DFT results

[r2SCAN] am-InGaZnO₄, O atom (bonded to 1 In, 1 Ga and 1 Zn; 2.94 Å from the defect) at an O vacancy (charge +2; the missing O was bonded to 2 In, 1 Ga and 1 Zn; nearest metals In at 2.3 Å, In at 2.3 Å, Zn at 2.5 Å, Ga at 2.9 Å and Ga at 3.2 Å) (remark: such values missed their lab check; a learned potential made the glass): oxygen-17 quadrupolar coupling C_Q = 4.13 MHz, asymmetry parameter of the nuclear quadrupole interaction = 0.15
[r2SCAN+rVV10] amorphous SiO₂ surface with an OH density of 4.1 nm⁻², reaction O-H* + Ru(acac)3 → O-Ru(acac)2* + Hacac (Ru(acac)3 = tris(acetylacetonato)ruthenium) at a full inhibitor layer of acetic acid (bound by AcOH + OH* → C2H3O2* + H2O; 3.4 per nm²), less one molecule per cell,, cell footprint 1.45 nm² (remark: one patch of a glass that a learned potential made; the slab has a lower form): Bader net atomic charge of the reacting H at the saddle point = 0.66 e, Bader net atomic charge of the reacting Ru at the saddle point = 1.70 e